Simulation summary

Mg₉Si₅ in P6₃/m, hexagonal, Ga_Si (site 2 of 3), 1 out of 10; HSE06 hybrid DFT; electronic density of states near the Fermi level (within about 0.4 eV): 0.177 states/eV per atom
Mo₃Al₂C in P4₁32, cubic, Na_Mo, 1 out of 12; HSE06 hybrid DFT; electronic density of states near the Fermi level (within about 0.4 eV): 0.359 states/eV per atom
ordered Cd₀.₅Hg₀.₃₇₅Zn₀.₁₂₅S in Pm, monoclinic; MS-PBEl; calculated maximum gap around the Fermi energy: 0.748 eV; calculated HOMO-LUMO gap: 0.748 eV
SrCuBiSe₃ in P2₁/m, monoclinic, (010) slab, thickness t = 4.1 Å; r2SCAN meta-GGA; E_vac − E_CBM: 3.10 eV
Ir₂Co in I4/mmm, tetragonal, (101) slab, thickness t = 10.3 Å; PBEsol+DMFT; maximum PM-phase persistent d-shell moment: 0.787 μ_B; instantaneous d-shell moment (maximum over sites): 1.668 μ_B; mass enhancement m*/m: 1.609
ordered ZrS₁.₇₅Se₀.₂₅ in Cm, monoclinic, ultrathin sheet, number of layers: 2; DFT-LDA; valence band maximum below the vacuum level: 6.42 eV
Hf₂CuGa₂ in P4/mbm, tetragonal, (100) slab, thickness t = 12.7 Å; DFT-LDA; electronic density of states near the Fermi level (within about 0.2 eV): 0.508 states/eV per atom
RbSnBi in P6₃mc, hexagonal, Ga_Sn, 1 out of 8; HSE06 hybrid DFT; calculated HOMO-LUMO gap: 0.000 eV